First-principles data

Task: estimate the DFT (r2SCAN) result for HfZrTi2Cr2Ru2 (P-4m2) (remark: doubtful).
Answer: softest optical mode frequency at q = 0 (negative if unstable) 109.1 cm⁻¹

Q: What does SevenNet-l3i5 (machine-learned potential) give for RbYIn2Br6 (R3) (-0.8% biaxial strain in the (10-10) plane)?
A: The strain energy is 0.040 meV per atom and the average in-plane stress (tensile positive) is -0.021 GPa.

Q: What does DFT (PBEsol) give for Ni3Sb (P63/mmc) (external pressure of 20 GPa)?
A: The density of states within about 0.2 eV of the Fermi energy is 0.678 states/eV per atom.

Q: What does hybrid DFT (HSE06) give for NaLiBeGeSe4 (I-4) (-0.5% axial strain in the [001] direction)?
A: The m_e* is 0.67 m0.

Task: estimate the TPSSh result for Ga2Al3AsSb4 (Cm).
Answer: theoretical electronic band gap 1.1 eV

Task: estimate the DFT (PBEsol) result for LuCo2In (Pmma).
Answer: E_form -0.3 eV per atom

Q: What does DFT (r2SCAN) give for TiCo7 (Fm-3m) (under biaxial strain of -0.75% in the (001) plane) (remark: doubtful)?
A: The density of states within about 0.2 eV of the Fermi energy is 0.631 states/eV per atom, the spin polarization near E_F is -75.25 % and the maximum local spin moment is 2.083 μ_B.

Task: estimate the HSEsol result for AlN (under +3% shear between [1-100] and [11-20]).
Answer: theoretical electronic band gap 5.6 eV
Measurements on unstrained AlN (2H, P63mc) find a band gap of 6.2 eV (300 K).

Q: What does PBEsol+DMFT give for Ca2Ni4AgP3 (P-4m2)?
A: The largest long-lived d-shell local moment in the paramagnetic state is 0.092 μ_B, the largest instantaneous d-shell moment m_inst is 0.994 μ_B and the ratio of the quasiparticle effective mass to the band mass is 1.284.

Q: What does DFT (PBEsol) give for Mg2AgAl (P63/mmc) (same cell size and shape as Mg2CuAl)?
A: The density of states within about 0.2 eV of the Fermi energy is 0.282 states/eV per atom.

Task: estimate the DFT (r2SCAN) result for LaBi2O4Cl (P4/mmm) ((001) biaxial strain, ε_∥ = +1%, ε_⊥ = 0).
Answer: m_e* 0.31 m0

Task: estimate the DFT-LDA result for ZrHf4Co (P4/mmm) (-2.4% axial strain in the [001] direction).
Answer: density of states within about 0.2 eV of the Fermi energy 1.082 states/eV per atom